First-principles data

At the LAK ΔSCF on r2SCAN geometries level, an O atom (neighbours Ga at 1.84 Å (which has 4 O), Ga at 1.84 Å (4 O), In at 2.50 Å (5 O); 2.35 Å from the defect) at interstitial H (charge -1; as H on metal; nearest metals In at 1.8 Å, In at 1.9 Å, Zn at 2.6 Å, Ga at 2.8 Å and In at 3.4 Å) in InGaZnO4 (amorphous, low density, 5.24 g/cm³) (remark: not checked against measurements; a learned potential made the glass; usually not the lowest form at this charge; includes a lasting rearrangement of the glass; without the cell's charged background, about 0.2 eV higher per unit of positive charge) shows an EB(O 1s) − ⟨EB(O 1s, defect-free film)⟩ of -0.12 eV.
At the PBEsol ΔSCF on r2SCAN+rVV10 geometries level, an O atom (in Cl2H2MoNO; bonded to Mo) of the adsorbed product of the step O-MoOCl3* + NH3 → O-MoOCl2(NH2)* + HCl (earlier: MoOCl4 binds at O-H and loses Cl as HCl) on α-cristobalite SiO2(101) surface with 4.9 single silanol groups per nm² (adsorbed at a surface density of 0.61 × 10¹⁴ per cm²) (remark: not checked against measurements; the product may have lower forms) shows an O 1s core-level shift with respect to Mo-bound O in gaseous MoOCl4 of -1.06 eV.